{"compound": "FeTa2V(110) surface", "space_group": "Fm-3m", "system": "10.8 Å film", "method": "DFT-HSE06", "remark": "doubtful: it includes the strain energy of another functional's geometry", "surface energy per unit area [J/m²]": 2.83}
{"compound": "AuZr8(100) surface", "space_group": "I4/mmm", "system": "9.5 Å film", "method": "EAM (force field)", "surface energy per unit area [J/m²]": 1.48}
{"compound": "L12 Fe3Pt(311) surface", "space_group": "Pm-3m", "system": "4.4 Å film", "method": "DFT-r2SCAN", "surface energy per unit area [J/m²]": 2.22}
{"compound": "FeGeNb(010) surface", "space_group": "Pnma", "system": "7.6 Å film", "method": "HSE03", "remark": "doubtful: it includes the strain energy of another functional's geometry", "surface energy per unit area [J/m²]": 0.63}
{"compound": "GaVO4", "space_group": "Cmcm", "system": "(110) surface, 9.2 Å film", "method": "DFT-HSE06", "surface energy per unit area [J/m²]": 2.09}
{"compound": "chlorargyrite (AgCl)", "system": "(001) surface plane, 16.3 Å film", "method": "TPSS", "remark": "doubtful: it includes the strain energy of another functional's geometry", "surface energy per unit area [J/m²]": 0.10}
{"compound": "Sn2TmZn(100) surface", "space_group": "P4/nmm", "system": "4.4 Å film", "method": "DFT-PBEsol", "surface energy per unit area [J/m²]": 0.90}
{"compound": "TiCo", "space_group": "Pnma", "system": "(100) surface, 7.8 Å film", "method": "DFT-r2SCAN", "surface energy per unit area [J/m²]": 2.48}
{"compound": "CaN2Si(110) surface", "space_group": "I-42d", "system": "7.4 Å film", "method": "DFT-r2SCAN", "surface energy per unit area [J/m²]": 1.58}
{"compound": "Mo5Ta2(10-11) surface", "space_group": "R-3m", "system": "11.4 Å film", "method": "EAM (force field)", "surface energy per unit area [J/m²]": 2.77}
{"compound": "C3Nb3Zr(11-20) surface", "space_group": "R3m", "system": "4.7 Å film", "method": "HISS", "remark": "doubtful: it includes the strain energy of another functional's geometry", "surface energy per unit area [J/m²]": 3.14}
{"compound": "CdSe6Sn5(010) surface", "space_group": "C2/m", "system": "18.8 Å film", "method": "DFT (LDA)", "remark": "doubtful: it includes the strain energy of another functional's geometry", "surface energy per unit area [J/m²]": 0.48}